Simulation summary

With hybrid DFT (HSE06), we obtain for an O vacancy in amorphous In-Ga oxide (In:Ga = 2:1) (mean over 3 sites with 3 In around the O site) (remark: a learned potential made the glass; not checked against measurements) a lowest single-hop vacancy migration barrier, charge +2 of 0.93 eV. Calculations on the reaction HCOOH* → HCO* + OH* on Ir(111) precovered with 1.9 hfac per nm² (1.61 nm² cell, hfac: hexafluoroacetylacetonate) with harmonic transition-state theory on rev-vdW-DF2 (remark: this method missed its lab check on clean surfaces' barriers) yield a log10 k$_{fwd}$ (s⁻¹) at 200 °C of 6.9, a log10 k$_{fwd}$ (s⁻¹) at 300 °C of 7.7 and a log10 k$_{fwd}$ (s⁻¹) at 400 °C of 8.3. Calculations on the fluorine–lanthanum complex (F$_{\mathrm{O}}$–La$_{\mathrm{Hf}}$) in HZO [Pc, monoclinic] (alloy with ordered site occupancies, energetically preferred defect structure taken separately for each charge) with DFT (r2SCAN) (remark: not checked against measurements) yield a relaxation volume of the defect with charge 0 of 13.9 Å^3, a strain derivative of the formation energy in charge state 0 under tensile biaxial strain in the (001) plane of -250 meV/% and a strain derivative of the defect formation energy under uniaxial tension along [100], charge state 0 of -67 meV/%. Calculations on the etch reaction NiF2(s) + CH3OH(g) → NiF(OCH3)(g) + HF(g) of NiF$_2$ (bulk) [P42/mnm] with rev-vdW-DF2//r2SCAN+rVV10 (remark: only r2SCAN+rVV10 has a lab check's verdict) yield an overall ΔE per removed atom of 2.29 eV. Calculations on B in an interstitial site at the commensurate WSi$_2$(110)/TiN(111) interface, WSi$_2$ in its tetragonal form and TiN with Ti termination (one solute per 0.71 nm² of interface, lattice-matched at 4:9 surface cells with a 0.2° twist, mismatch strain of 1.2% and 0.4% taken up by TiN) with DFT (r2SCAN) (remark: not checked against measurements; an idealized interface, with no sites tried inside the TiN; the conductor would break within itself first) yield an E$_{FS}$^seg, bulk WSi$_2$ interstitial site to WSi$_2$ fracture surface (negative if bound) of -2.46 eV. Calculations on the oxygen–yttrium complex (O$_{\mathrm{F}}$–Y$_{\mathrm{Ca}}$) in alpha-calcium fluoride (in the q = 0 charge state) with DFT (r2SCAN) (remark: such values missed their lab check, which had only other elements) yield a F 1s binding-energy shift from the defect-free crystal in the initial-state approximation (average of 3 atoms 2.3 Å from the defect center) of 0.27 eV, a Ca 2p binding-energy shift from the defect-free crystal in the initial-state approximation (average of 3 atoms 2.9 Å from the defect center) of -0.35 eV, a F 1s binding-energy shift from the defect-free crystal in the initial-state approximation (average of 3 atoms 2.9 Å from the defect center) of 0.34 eV, an initial-state F 1s core-level binding energy shift relative to the pristine crystal for an atom 3.5 Å from the defect center of 0.16 eV, a F 1s binding-energy shift from the defect-free crystal in the initial-state approximation (average of 3 atoms 3.6 Å from the defect center) of -0.14 eV and an initial-state F 1s core-level binding energy shift relative to the pristine crystal for an atom 4.0 Å from the defect center of -0.05 eV. Calculations on fluorine trapped by the boron vacancy in titanium diboride [P6/mmm, hexagonal] (F coordinated by 3 Ti and 4 B) with DFT (r2SCAN) yield a F vibrational energy ħω (lowest of three modes, frozen host lattice) of 45 meV, a F vibrational energy ħω (middle of three modes, frozen host lattice) of 65 meV and a vibrational quantum hν of F in a rigid host (stiffest of three modes) of 65 meV. Calculations on C-site S at an a-type TED in silicon carbide [P6$_3$mc, hexagonal] (4H polytype, b = 1/3⟨11-20⟩, line direction [0001], slip plane (1$\bar{1}$00), lowest-energy core found, defect spacing 10.1 Å along the line) with DFT (r2SCAN) (remark: this method missed its lab check in Si; may not be converged with the cell's size; a better reconstructed core would probably bind less) yield a segregation energy to the dislocation with E$_F$ at VBM + 0.69 eV, sign chosen so that positive means attraction of 3.52 eV and a segregation energy to the dislocation with E$_F$ at VBM + 1.38 eV, sign chosen so that positive means attraction of 4.64 eV. With harmonic transition-state theory on RPBE//rev-vdW-DF2, we obtain for the surface step SiH$_4$* + I* → SiH$_3$* + HI* on the Si-terminated (112) surface of tetragonal MoSi$_2$ with 5.6 pre-adsorbed I per nm² (simulation cell of 1.24 nm² in the surface plane) (remark: the surface itself rearranges; the layer rearranges into a higher form than its reference, and a lower one may exist; the search may have missed a lower arrangement of the layer) a log10 of the forward rate constant in site⁻¹ s⁻¹ at 200 °C and unit coverages of -7.4, a log10 of the forward rate constant in site⁻¹ s⁻¹ at 300 °C and unit coverages of -4.0 and a log10 of the forward rate constant in site⁻¹ s⁻¹ at 400 °C and unit coverages of -1.6. Calculations on an added bromine atom in amorphous W$_2$N (averaged over cells, tunneling neglected) with r2SCAN + harmonic transition-state theory (remark: not checked against measurements; a site's energy may be too low, if the glass itself settled; the glass itself settled at a saddle, which makes this unsure; a most stable site has a host atom moved to another place, and a lower one may have been missed; an unconverged hop may be higher; leaves out a cell with no converged saddle; for H in metallic glasses such barriers are mostly above the measured ones; a learned potential made the glass; may be off by several orders of magnitude) yield a diffusion coefficient at 25 °C as log₁₀(D/(m²/s)) of -86.1, a diffusion coefficient at 100 °C as log₁₀(D/(m²/s)) of -70.3 and a diffusion coefficient at 400 °C as log₁₀(D/(m²/s)) of -42.4. Calculations on α-quartz SiO2(0001) with 9.7 F per nm², after adsorbing 4.2 HF per nm² (1.44 nm² cell) with r2SCAN+rVV10 (remark: a rebuilt layer, which a real surface needn't reach; from a provisional projection) yield a pre-modification mean ICOHP of the back bonds to O that survive, at surface Si that becomes bonded to 1 added F of -9.14 eV and a final-state average ICOHP of the unbroken back bonds to O of surface Si atoms having 1 added F neighbors of -9.27 eV. With binary-encounter-Bethe (BEB) theory on Hartree-Fock orbitals with an ωB97M-V threshold, we obtain for gaseous Fe(CO)4(NMe3) (name: tetracarbonyl(trimethylamine)iron) (remark: not checked against measurements; its ionization threshold is unsure) a Maxwellian electron-impact ionization rate coefficient at T$_e$ = 2 eV of 7.4e-16 m³/s, a Maxwellian electron-impact ionization rate coefficient at T$_e$ = 3 eV of 4.1e-15 m³/s, a Maxwellian electron-impact ionization rate coefficient at T$_e$ = 5 eV of 2.3e-14 m³/s and a Maxwellian electron-impact ionization rate coefficient at T$_e$ = 10 eV of 1.3e-13 m³/s.